Computed values

Task: estimate the LAK result for a stack of monoclinic HfO2(010) between W(110) electrodes with 5.6 more O per nm² (interface 2) (remark: one small model of the interface; the same calculation in HSE06 failed its lab check on electron barriers).
Answer: hole barrier from the Fermi level to the oxide's VBM 3.15 eV